Calculated properties

Compound; System; Method; Remark; Result
CH₃OH_ad → CH₃_ad + OH_ad on NiSi(010) (Ni/Si-term., b < a < c); -; r²SCAN+rVV10//rev-vdW-DF2; the same calculation in rev-vdW-DF2 missed its lab check; "activation barrier from the adsorbed reactant 1.08 eV; energy of the transition state relative to the gas-phase reactant 0.03 eV"
Cu₂O(100) with 5.6 bridging OH/nm² (model of native copper oxide); HfCl4 adsorbed, lateral cell area: 1.43 nm²; transition-state theory on rev-vdW-DF2//r²SCAN+rVV10; not checked against measurements; "Arrhenius activation energy of molecular desorption (250 °C) 1.24 eV; log10 of the rate constant of molecular desorption in s⁻¹ (150 °C) 2.3; log10 of the rate constant of molecular desorption in s⁻¹ (250 °C) 5.2; log10 of the rate constant of molecular desorption in s⁻¹ (350 °C) 7.1; log10 of the rate constant of molecular desorption in s⁻¹ (450 °C) 8.5"
a-SiO₂, surface OH number density = 4.1 per nm²; etch step (*O)3Si(OH) + HF(g) → (*O)2SiF(OH) + *OH (HF breaking the Si-O back bond), reactant-state bonds at one Si centre: r(Si–O) = 1.59/1.61/1.64/1.65 Å, cell area = 1.45 nm²; r²SCAN+rVV10; "one patch of a glass that a learned potential made; one site of one small amorphous model; the surface is metastable, as it has a lower form"; "length of the new Si-F bond in the product 1.59 Å; length of the new O-H bond in the product 0.96 Å"
Pca2_1 Hf₀.₅Zr₀.₅O₂:(Al,Y) with 3.12% Al and 3.12% Y on the cation sublattice and 1.56% charge-compensating V_O on the O sublattice; at zero stress, single quasirandom Hf₁₅Zr₁₅AlYO₆₃ supercell without domain walls, tensor axes: 1 long axis, 3 along P (P = 0 in fluorite); HSE06 hybrid DFT; not checked against measurements; "elastic constant C44 84 GPa; elastic constant C55 68 GPa; elastic constant C66 111 GPa"
gallium(III) arsenide; As monovacancy, total spin moment of 1 μB in the 0 charge state and 0 μB in the -1 charge state; HISS; "one charge is never the lowest (negative U); one vibration describes it poorly; such values missed their lab check"; "Huang Rhys factor (charge 0, from the geometry of charge -1) 64; effective phonon energy (charge 0, along the 0/-1 configuration coordinate) 10 meV; Huang Rhys factor (charge -1, from the geometry of charge 0) 49; effective phonon energy (charge -1, along the 0/-1 configuration coordinate) 14 meV; emission width at 0 K (hole capture at charge -1) 0.10 eV"
Si-C cleavage by HF(aq) in Si(OH)₃-CH₂SiH₃ (cluster model for SiC or SiCO); 1 further explicit water, etchant at 1 mol/L, dissociative path; ωB97M-V/SMD//B3LYP-D4; this method missed its lab check; "Gibbs energy of the reactant complex relative to the separated reactants (25 °C) 22.0 kJ/mol; Gibbs energy of the first transition state relative to the separated reactants (Si-C breaks and 2 H transfers, 25 °C) 164.6 kJ/mol; Gibbs energy of the intermediate relative to the separated reactants (with the bond broken and nothing in its place, 25 °C) 126.3 kJ/mol; Gibbs energy of the second transition state relative to the separated reactants (Si-F forms and 2 H transfers, 25 °C) 150.7 kJ/mol; Gibbs energy of the product complex relative to the separated reactants (25 °C) -80.7 kJ/mol"
the reaction CNH2* → CNH* + H* on Mo(110); -; rev-vdW-DF2; not checked against measurements; reaction energy (each species adsorbed separately) -0.66 eV
isolated Ta atom on defective free-standing ML 1H-NbS₂ (one V_S, upper S sublayer); at the highest point of the minimum-energy path through the sheet; rev-vdW-DF2; -; "height above the sheet's mid-plane 1.03 Å; Bader charge of Ta 1.42 e; Hirshfeld moment of Ta 0.00 μB; net spin moment 0 μB; shortest Ta-S distance 2.38 Å; shortest Ta-Nb distance 2.72 Å"